Calculated properties

Within HSE06, Cl6LiNa2U in R3, no. 146 is found to have a calculated band gap of 3.40 eV.